DFT results

crystal	space group	theory	result
PdPbNaO4	C2/c, No. 15	DFT (r2SCAN)	average QTAIM atomic volume of Na 9.3 Å^3; average QTAIM atomic volume of Pb 15.0 Å^3; average QTAIM atomic volume of Pd 13.3 Å^3; average QTAIM atomic volume of O 15.3 Å^3
Al4AuPtCa2	Amm2, No. 38	DFT (r2SCAN)	average QTAIM atomic volume of Ca 14.0 Å^3; average QTAIM atomic volume of Pt 38.4 Å^3; average QTAIM atomic volume of Au 36.9 Å^3; average QTAIM atomic volume of Al 14.4 Å^3
Al4RuSc2Ge2	I4/mmm, No. 139	DFT (r2SCAN)	average QTAIM atomic volume of Sc 12.2 Å^3; average QTAIM atomic volume of Ru 37.8 Å^3; average QTAIM atomic volume of Al 8.6 Å^3; average QTAIM atomic volume of Ge 31.3 Å^3
CaNpO2(SeO3)2	P-1	r²SCAN+U	average QTAIM atomic volume of Ca 11.9 Å^3; average QTAIM atomic volume of Np 14.5 Å^3; average QTAIM atomic volume of Se 16.1 Å^3; average QTAIM atomic volume of O 15.6 Å^3
CaCo3	R-3m	DFT (r2SCAN)	average QTAIM atomic volume of Ca 12.5 Å^3; average QTAIM atomic volume of Co 15.6 Å^3
Pb2MgUO6	P21/c	DFT (r2SCAN)	average QTAIM atomic volume of Pb 20.4 Å^3; average QTAIM atomic volume of Mg 4.8 Å^3; average QTAIM atomic volume of U 13.7 Å^3; average QTAIM atomic volume of O 13.7 Å^3
ThAgCsSe3	Cmcm, No. 63	r²SCAN+rVV10	average QTAIM atomic volume of Cs 37.4 Å^3; average QTAIM atomic volume of Ag 21.2 Å^3; average QTAIM atomic volume of Th 21.8 Å^3; average QTAIM atomic volume of Se 35.5 Å^3
V4W4Mo5	C2/m	DFT (r2SCAN)	average QTAIM atomic volume of V 11.2 Å^3; average QTAIM atomic volume of W 17.7 Å^3; average QTAIM atomic volume of Mo 15.8 Å^3
NbN	P-62m, No. 189	DFT (r2SCAN)	average QTAIM atomic volume of Nb 12.6 Å^3; average QTAIM atomic volume of N 10.3 Å^3
V5Mn	Imma	DFT (r2SCAN)	average QTAIM atomic volume of V 12.5 Å^3; average QTAIM atomic volume of Mn 15.4 Å^3
GaPd8As2	Immm, No. 71	DFT (r2SCAN)	average QTAIM atomic volume of Pd 15.9 Å^3; average QTAIM atomic volume of Ga 11.8 Å^3; average QTAIM atomic volume of As 14.6 Å^3
Cr2SiO6	Pnnm, No. 58	r²SCAN+U	average QTAIM atomic volume of Cr 6.9 Å^3; average QTAIM atomic volume of Si 2.5 Å^3; average QTAIM atomic volume of O 11.5 Å^3
CuLaGe3	P2/m, No. 10	DFT (r2SCAN)	average QTAIM atomic volume of La 22.0 Å^3; average QTAIM atomic volume of Cu 14.6 Å^3; average QTAIM atomic volume of Ge 21.4 Å^3
Fe10Tm9Ge10	Immm, No. 71	DFT (r2SCAN)	average QTAIM atomic volume of Tm 15.6 Å^3; average QTAIM atomic volume of Fe 14.2 Å^3; average QTAIM atomic volume of Ge 22.2 Å^3
TiCuBi2O6	P21/c, No. 14	r²SCAN+U	average QTAIM atomic volume of Bi 16.7 Å^3; average QTAIM atomic volume of Cu 9.2 Å^3; average QTAIM atomic volume of Ti 6.8 Å^3; average QTAIM atomic volume of O 12.2 Å^3
NiFeV2	P4/mmm, No. 123	DFT (r2SCAN)	average QTAIM atomic volume of V 10.5 Å^3; average QTAIM atomic volume of Fe 14.4 Å^3; average QTAIM atomic volume of Ni 14.5 Å^3